First-principles data

| formula | system | functional | remark | binding energy (positive if bound) relative to interstitial H 7.9 Å into the Si (Fermi level at the VBM of Si) [eV] | binding energy (positive if bound) relative to interstitial H 7.9 Å into the Si (Fermi level at mid-gap of Si) [eV] | binding energy (positive if bound) relative to interstitial H 7.9 Å into the Si (Fermi level at the CBM of Si) [eV] |
|---|---|---|---|---|---|---|
| trivalent silicon defect (bonded to two Si and one O) capped with H near the (001) Si/HfO2 interface | 0.6 Å from the bottom HfO2/Si(001) interface (interface 2), on the Si side | hybrid DFT (HSE06) | one site in one model; a lower structure may be missing; this method missed its lab check | 1.82 | 2.70 | 2.50 |